First-principles data

compound & case & method & remark & result \\
\hline
gaseous GaH2(PH3)⁻ & singlet, anion of: dihydrido(phosphine)gallium & ωB97X-D3(BJ) & - & net atomic charge of gallium in the Hirshfeld scheme -0.43 e; net Hirshfeld charge on each monatomic H ligand of the central Ga -0.25 e; sum of Hirshfeld atomic charges over the phosphine ligand -0.08 e \\
gaseous GaH⁻ & doublet, anion of: gallium monohydride & ωB97X-D3(BJ) & more diffuse functions might bind the anion more & net atomic charge of gallium in the Hirshfeld scheme -0.72 e; net atomic charge of hydrogen in the Hirshfeld scheme -0.28 e; unpaired spin population on gallium from Hirshfeld analysis 0.96; unpaired spin population on hydrogen from Hirshfeld analysis 0.04 \\
gaseous GaMeEt & name: ethyl(methyl)gallium & ωB97X-D3(BJ) & - & net atomic charge of gallium in the Hirshfeld scheme 0.34 e; Hirshfeld charge of the methyl ligand -0.17 e; Hirshfeld charge on the ethyl group -0.16 e; unpaired spin population on gallium from Hirshfeld analysis 0.71; sum of Hirshfeld atomic spin populations over the methyl ligand 0.13; Hirshfeld spin density on the ethyl group 0.16 \\
gaseous GaH2(AsH3) & name: (arsine)dihydridogallium & ωB97X-D3(BJ) & - & net atomic charge of gallium in the Hirshfeld scheme 0.06 e; net Hirshfeld charge on each monatomic H ligand of the central Ga -0.14 e; Hirshfeld charge on the arsine ligand 0.22 e; unpaired spin population on gallium from Hirshfeld analysis 0.74; Hirshfeld spin population on each terminal H atom bonded to the central Ga 0.06; Hirshfeld spin population on the arsine ligand 0.14 \\
gaseous GaCl2(OPh)⁻ & doublet, anion of: dichloro(phenoxo)gallium & ωB97X-D3(BJ) & - & net atomic charge of gallium in the Hirshfeld scheme 0.24 e; Hirshfeld atomic charge of each Cl -0.36 e; Hirshfeld charge on the phenoxo ligand -0.52 e; unpaired spin population on gallium from Hirshfeld analysis 0.73; Hirshfeld spin population on each Cl atom 0.11; Hirshfeld spin population on the phenoxo ligand 0.06 \\
gaseous GaH2(NEt2)⁻ & doublet, anion of: (diethylamido)dihydridogallium & ωB97X-D3(BJ) & the ion is at best metastable & net atomic charge of gallium in the Hirshfeld scheme -0.08 e; net Hirshfeld charge on each monatomic H ligand of the central Ga -0.21 e; stockholder (Hirshfeld) charge of the diethylamido ligand -0.50 e; unpaired spin population on gallium from Hirshfeld analysis 0.73; Hirshfeld spin population on each terminal H atom bonded to the central Ga 0.05; Hirshfeld spin population of the diethylamido group 0.16 \\
gaseous Ga(C5Me5)Me2⁻ & doublet, rearranged, anion of: dimethyl(pentamethylcyclopentadienyl)gallium & ωB97X-D3(BJ) & - & net atomic charge of gallium in the Hirshfeld scheme 0.18 e; unpaired spin population on gallium from Hirshfeld analysis 0.63 \\
gaseous GaCl(NH2) & name: amidochlorogallium & ωB97X-D3(BJ) & - & net atomic charge of gallium in the Hirshfeld scheme 0.39 e; net atomic charge of chlorine in the Hirshfeld scheme -0.24 e; Hirshfeld charge of the amido ligand -0.15 e; unpaired spin population on gallium from Hirshfeld analysis 0.75; unpaired spin population on chlorine from Hirshfeld analysis 0.13; Hirshfeld spin population of the amido group 0.12 \\
gaseous GaF(OH)⁻ & singlet, anion of: fluoro(hydroxo)gallium & ωB97X-D3(BJ) & - & net atomic charge of gallium in the Hirshfeld scheme -0.11 e; net atomic charge of fluorine in the Hirshfeld scheme -0.46 e; net Hirshfeld charge of the hydroxide ligand -0.43 e \\
gaseous GaMe3(OMe2)⁻ & doublet, in loosely held pieces, anion of: (dimethyl ether)trimethylgallium & ωB97X-D3(BJ) & the ion is at best metastable & net atomic charge of gallium in the Hirshfeld scheme 0.03 e; unpaired spin population on gallium from Hirshfeld analysis 0.73 \\
gaseous GaH2(OH)⁺ & doublet, cation of: dihydrido(hydroxo)gallium & ωB97X-D3(BJ) & - & net atomic charge of gallium in the Hirshfeld scheme 0.75 e; net Hirshfeld charge on each monatomic H ligand of the central Ga -0.02 e; net Hirshfeld charge of the hydroxide ligand 0.29 e; unpaired spin population on gallium from Hirshfeld analysis 0.02; Hirshfeld spin population on each terminal H atom bonded to the central Ga 0.03; Hirshfeld spin population of the OH ligand 0.92 \\
gaseous GaMe(NH2)2⁻ & doublet, anion of: diamido(methyl)gallium & ωB97X-D3(BJ) & the ion is at best metastable & net atomic charge of gallium in the Hirshfeld scheme 0.02 e; Hirshfeld charge of the methyl ligand -0.32 e; net charge of each amido ligand from Hirshfeld population analysis -0.35 e; unpaired spin population on gallium from Hirshfeld analysis 0.68; sum of Hirshfeld atomic spin populations over the methyl ligand 0.12; Hirshfeld spin population of each amido (NH₂) group 0.10 \\
gaseous GaMe2(SMe)⁺ & doublet, cation of: (methanethiolato)dimethylgallium & ωB97X-D3(BJ) & - & net atomic charge of gallium in the Hirshfeld scheme 0.62 e; stockholder (Hirshfeld) charge on each methyl ligand -0.02 e; Hirshfeld charge on the methanethiolato ligand 0.43 e; unpaired spin population on gallium from Hirshfeld analysis 0.04; Hirshfeld spin population per CH3 ligand 0; Hirshfeld spin population on the methanethiolato ligand 0.96 \\
gaseous GaMe2(tBu)⁺ & doublet, cation of: (tert-butyl)dimethylgallium & ωB97X-D3(BJ) & - & net atomic charge of gallium in the Hirshfeld scheme 0.64 e; stockholder (Hirshfeld) charge on each methyl ligand -0.02 e; Hirshfeld (stockholder) charge of the tertiary butyl group 0.40 e; unpaired spin population on gallium from Hirshfeld analysis 0.15; Hirshfeld spin population per CH3 ligand 0.05; Hirshfeld spin population on the tert-butyl ligand 0.76 \\
gaseous Ga(CH2Ph)Cl2 & name: (benzyl)dichlorogallium & ωB97X-D3(BJ) & - & net atomic charge of gallium in the Hirshfeld scheme 0.51 e; Hirshfeld charge on the benzyl ligand -0.06 e; Hirshfeld atomic charge of each Cl -0.22 e \\
gaseous GaBr & name: gallium monobromide & ωB97X-D3(BJ) & - & net atomic charge of gallium in the Hirshfeld scheme 0.28 e; net atomic charge of bromine in the Hirshfeld scheme -0.28 e \\
gaseous Ga(NH3)⁻ & triplet, in loosely held pieces, anion of: amminegallium & ωB97X-D3(BJ) & - & net atomic charge of gallium in the Hirshfeld scheme -0.94 e; unpaired spin population on gallium from Hirshfeld analysis 1.91 \\
gaseous Ga(EtCp)Me2⁻ & doublet, anion of: (ethylcyclopentadienyl)dimethylgallium & ωB97X-D3(BJ) & - & net atomic charge of gallium in the Hirshfeld scheme 0.17 e; stockholder (Hirshfeld) charge on the ethylcyclopentadienyl ligand -0.58 e; min. Hirshfeld charge per Me ligand -0.31 e; most positive sum of stockholder (Hirshfeld) atomic charges over one methyl ligand -0.29 e; unpaired spin population on gallium from Hirshfeld analysis 0.65; Hirshfeld spin population on the ethylcyclopentadienyl ligand 0.17 \\
gaseous GaMe2(OCH2CF3)⁺ & doublet, cation of: dimethyl(2,2,2-trifluoroethoxo)gallium & ωB97X-D3(BJ) & - & net atomic charge of gallium in the Hirshfeld scheme 0.65 e; min. Hirshfeld charge per Me ligand 0.07 e; most positive sum of stockholder (Hirshfeld) atomic charges over one methyl ligand 0.26 e; Hirshfeld charge on the 2,2,2-trifluoroethoxo ligand 0.03 e; unpaired spin population on gallium from Hirshfeld analysis 0.13; min. Hirshfeld spin pop., single CH3 ligand 0.13 \\
gaseous GaMe2Cl⁺ & doublet, cation of: chlorodimethylgallium & ωB97X-D3(BJ) & - & net atomic charge of gallium in the Hirshfeld scheme 0.69 e; min. Hirshfeld charge per Me ligand 0.09 e; most positive sum of stockholder (Hirshfeld) atomic charges over one methyl ligand 0.28 e; net atomic charge of chlorine in the Hirshfeld scheme -0.06 e; unpaired spin population on gallium from Hirshfeld analysis 0.14; min. Hirshfeld spin pop., single CH3 ligand 0.12 \\
gaseous GaMe(SiMe3)⁺ & singlet, cation of: methyl(trimethylsilyl)gallium & ωB97X-D3(BJ) & - & net atomic charge of gallium in the Hirshfeld scheme 0.67 e; Hirshfeld charge of the methyl ligand 0.00 e; Hirshfeld charge on the trimethylsilyl ligand 0.33 e \\
gaseous GaMe2(CH2Ph) & name: (benzyl)dimethylgallium & ωB97X-D3(BJ) & - & net atomic charge of gallium in the Hirshfeld scheme 0.50 e; stockholder (Hirshfeld) charge on each methyl ligand -0.17 e; Hirshfeld charge on the benzyl ligand -0.17 e \\
gaseous GaO2 & name: gallium dioxide & ωB97X-D3(BJ) & - & net atomic charge of gallium in the Hirshfeld scheme 0.70 e; lowest O Hirshfeld atomic charge -0.48 e; highest Hirshfeld charge on any O atom -0.22 e; unpaired spin population on gallium from Hirshfeld analysis 0.01; min. Hirshfeld spin on one O atom 0.08; maximum Hirshfeld atomic spin population for O 0.91 \\